Calculated properties

Zr₃CuO (Cmcm, orthorhombic), lanthanum dissolved at low concentration by r²SCAN (remark: it replaces Zr; with a chemical potential of -0.15 eV for the replaced atom) → solution energy E_sol (elemental solute reference) 0.79 eV